Simulation summary

* Ca3MgO4 in Pmmm, N substituting for O (site 2 of 3), 1 in 16: r²SCAN lattice constant a 3.288 Å, unit-cell parameter b 4.704 Å, c-axis length 6.641 Å, mean dopant-site bond length (CN = 6) 2.342 Å, ΔV_atom/V_atom 0.721 %
* HfZr₃STe₇ in P3m1: rVV10 lattice constant a 3.973 Å, c-axis length 26.61 Å
* Sr2Au2Ge3 in P21/m, As substituting for Ge (9-fold site), 1 in 12: r²SCAN lattice constant a 4.648 Å, unit-cell parameter b 7.197 Å, c-axis length 10.01 Å, mean dopant-site bond length (CN = 9) 3.086 Å, ΔV_atom/V_atom 0.960 %
* WRu12 in Im-3: r²SCAN lattice constant a 7.174 Å
* Ba₂TaRuO₆ in Cmmm, Cl at the O position (next to 2 Ru), 1 out of 18: r²SCAN lattice constant a 8.172 Å, unit-cell parameter b 8.175 Å, c-axis length 4.156 Å, mean dopant-site bond length (CN = 2) 2.299 Å, ΔV_atom/V_atom 3.606 %
* CaLa₄Te₅ in I4/m, P at the Te position (next to 1 Ca and 5 La), 1 out of 15: r²SCAN lattice constant a 10.19 Å, c-axis length 6.441 Å, mean dopant-site bond length (CN = 6) 2.963 Å, ΔV_atom/V_atom -1.217 %
* G-phase Ti₆Co₇Al₁₆, Zn at the Co position (site 1 of 2), 1 out of 7: GGA-PBEsol lattice constant a 11.74 Å, mean dopant-site bond length (CN = 8) 2.509 Å, ΔV_atom/V_atom 2.104 %
* Zn₄B₆O₁₃ in I4̄3m, Se at the O position (4-fold site), with 3.85% selenium: HSE lattice constant a 7.581 Å, mean dopant-site bond length (CN = 4) 2.299 Å, ΔV_atom/V_atom 4.650 %